DFT results

According to DFT-r2SCAN, Co2FeGa in Fm-3m has a net magnetization of 1.29 Bohr magnetons per atom. Experimentally, it has a saturation moment per atom of 1.3 μB (low temperature compared to Tc, SQUID magnetometry).
According to DFT-r2SCAN, LiNdS2 in Cm has a calculated density of 3.91 g/cm^3 and an energy above the convex hull of competing phases of 84 meV per atom.
According to DFT-r2SCAN, AlSc in Cmcm has a formation enthalpy of -0.42 eV atom⁻¹.
At the DFT-r2SCAN level, GaIr4KP2Zn in P4/mmm (spin-restricted) shows a calculated density of 10.66 g/cm^3, a cohesive energy Ec of 5.02 eV atom⁻¹ and a density of states at the Fermi energy of 0.28 per eV per atom.